DFT results

We ran hybrid DFT (HSE06) on tetragonal KMnO4 (No. 88) and found that its calculated smallest direct gap is 3.19 eV.
We ran the RPA on formation and cohesion (on PBE's orbitals) on NaCl-type LaSb and found that its ΔE_f^RPA is -1.38 eV per atom. Experimentally, LaSb (Fm-3m) has a formation enthalpy of -70.8 kcal/mol (NaCl type).